trigonal Ge₂Te₃ (space group P3̄1m, #162) was studied in optB86b-vdW, where its ΔEf equals -0.03 eV atom⁻¹.